Pd2CuIn(100) surface (I4/mmm), d_slab = 10.1 Å
functional: r2SCAN
surface energy γ: 1.4 J m-2

Pb2CdI6 (P-31m), sheet, 1 layer
functional: r2SCAN+D3(BJ)
ionization potential (IP): 6.5 eV

Sc4CNO2 (I4/mmm)
functional: r2SCAN-L
DOS within ~0.4 eV of E_F: 0.199 states/eV per atom

La2MnIr3Si4 (P-4m2), neutral Ir vacancy (4-fold site), 30-atom cell, from the pure elements
functional: r2SCAN
formation energy: 2.5 eV

Ag5InSn (C2/c), neutral In vacancy, 28-atom cell
functional: r2SCAN
mean outward NN displacement Δr around the defect: -0.154 Å
greatest distance moved by any host atom: 0.334 Å

NbCrN (P4/nmm)
functional: rSCAN
DOS within ~0.4 eV of E_F: 0.371 states/eV per atom

Na2CoSnO4 (P2/m)
functional: HSE06
theoretical largest E_g near the Fermi energy: 2.857 eV
theoretical energy gap between occupied and unoccupied states: 2.857 eV
highest spin moment of any atom: 2.695 Bohr magnetons

CoAlCl6, Zn replacing Co (Zn_Co) in a sheet, 1-in-4 replacement
functional: r2SCAN+rVV10
remark: doubtful: the cells may be in different spin or electronic states, so their differences needn't come from the stated change
M_tot per cell: 11 Bohr magnetons
highest spin moment of any atom: 2.791 Bohr magnetons